Simulation summary

Li4In3RhO8 (R-3m)
functional: DFT-r2SCAN
nearest-neighbour Rh–O distance: 2.10 Å
nearest-neighbour In–O distance: 2.17 Å
nearest-neighbour Li–O distance: 2.20 Å

monoclinic YAgTlCl₅ (C2/c)
functional: r²SCAN+rVV10
mean Tl Bader volume: 30.7 Å3
mean Ag Bader volume: 22.5 Å3
mean Y Bader volume: 13.9 Å3
mean Cl Bader volume: 31.3 Å3

monoclinic TcYbSi₂O₇ (C2)
functional: DFT-r2SCAN
electron effective mass along b: 17 m_e
effective mass m_n* for electrons 19° away from [101]: 22 m_e

orthorhombic SnSr₃Br₈ (C222)
functional: r²SCAN+SOC
spin splitting ΔE_VB: 4 meV
SOC-induced conduction-band spin splitting: 6 meV

MgIn (C2/m)
functional: DFT-r2SCAN
5s orbital population per In atom (occupied states): 1.5
DOS-weighted average of E − E_F over occupied In 5s states: -5.22 eV
5p orbital population per In atom (occupied states): 2.7
DOS-weighted average of E − E_F over occupied In 5p states: -3.01 eV

K2Zn2(SO4)3 (P213)
functional: DFT-r2SCAN
theoretical band-gap energy: 5.54 eV

orthorhombic HoSeO₃Cl (Pnma)
functional: DFT-HSE06
remark: 4f levels left out
theoretical band-gap energy: 6.03 eV

Fe5Co6Zn (Immm)
functional: r²SCAN+SOC
MAE per unit volume: 0.041 MJ/m³
magnetic anisotropy ΔE: 0.0032 meV per magnetic atom
μ₀H_K: 0.050 T
hardness parameter κ: 0.11
BH_max limit: 80 kJ/m³
spin magnetization: 2.05 T

monoclinic C₈H₁₀O₅ (P2₁)
functional: r²SCAN+rVV10
E_f: -0.40 eV per atom

tetragonal Rh₃Hf₂Sc (P4/mmm)
functional: DFT-r2SCAN
3d orbital population per Sc atom (occupied states): 1.7
DOS-weighted average of E − E_F over occupied Sc 3d states: -2.79 eV
5d orbital population per Hf atom (occupied states): 2.8
DOS-weighted average of E − E_F over occupied Hf 5d states: -3.39 eV
4d orbital population per Rh atom (occupied states): 8.3
DOS-weighted average of E − E_F over occupied Rh 4d states: -3.35 eV

Ti2IrPd (P4/mmm)
functional: DFT-r2SCAN
unscreened intraband plasma energy: 4.76 eV
lowest bare plasma energy over all polarisations: 4.69 eV
energy of the lowest plasmon mode: 11.81 eV
localized surface plasmon resonance quality factor −ε_1/ε_2 at 633 nm: 0.18
solar absorptance α_s (opaque): 39 %
visible light transmittance of a 10 nm film: 23 %

tetragonal NbZr₄C₄ (I4/m)
functional: DFT-r2SCAN
electric field gradient V_zz at Zr: 5.22 ×10²¹ V/m²
electric field gradient asymmetry η at the zirconium nucleus: 0.36
modulus of the zirconium nuclear quadrupole coupling e²Qq/h: 22.2 MHz
highest Zr NQR frequency: 6.51 MHz
electric field gradient V_zz at Nb: 20.2 ×10²¹ V/m²
electric field gradient asymmetry η at the niobium nucleus: 0.00